an unsupported 8-cation-layer (110) slab cleaved from ferroelectric o-Hf0.5Zr0.5O2 (Pca21) (c-axis polarization, alternating hafnium and zirconium planes, H2O uptake of 4 per 37 Å² per side) was studied in PBEsol on r2SCAN+rVV10 geometries (remark: not checked against measurements), where its E_form from bulk monoclinic P21/c and free molecular H2O at 0 K equals -154.0 meV per cation and its E(parent bulk) − E(monoclinic P21/c bulk) equals 55.8 meV per cation. A Ga atom (bonded to 4 O; 2.35 Å from the defect) at interstitial H (charge -1; as a hydroxyl; nearest metals Ga at 2.3 Å, In at 2.4 Å, In at 2.6 Å, Zn at 2.7 Å and In at 2.7 Å) in amorphous In-Ga-Zn oxide (In:Ga:Zn = 4:1:1) was studied in r²SCAN (remark: not checked against measurements; a learned potential made the glass; metals trap two of the electrons, and in HSE06 such forms are almost never as stable as charge +1; without the cell's charged background, about 0.2 eV higher per unit of positive charge; with the core hole its sign may differ), where its initial-state gallium 1s core-electron binding energy minus its mean value in the film without defects equals -0.12 eV and its initial-state Ga 1s core-level shift (CLS) from the same atom's binding energy in the pristine structure equals -0.11 eV. the addition reaction MoO2I2 + SiH4 → MoO(SiH3)(OH)I2 in the gas phase was studied in ωB97X-D3(BJ), where its Hirshfeld stockholder charge of the first reactant's molybdenum atom equals 0.75 e, its second reactant's reacting H–Si bond length equals 1.48 angstrom and its H-Si Mayer BO (reacting bond, reactant 2) equals 0.96. Within r2SCAN-D4/SMD//B3LYP-D4, the reaction H2O2 + SiH2(OH)(SnH3) → H2O + SiH2(OH)(OSnH3) in aqueous solution (pure water as a continuum only, non-dissociated solutes at 1 mol/L) (remark: checked against only a few measurements) is found to have a Δ_rG(25 °C) of -450.5 kJ/mol.